Simulation summary

Crystal  Symmetry  System  Functional  Result
C6Cl6  P21/c  B on C's site  the study of a defect (r2SCAN+rVV10, against HSE06's band edges)  E_form (mid-gap Fermi level, growth conditions favoring the defect) 2.89 eV
Pr2SiO4Te  P21/c  -  r2SCAN  enthalpy of formation -3.1 eV/atom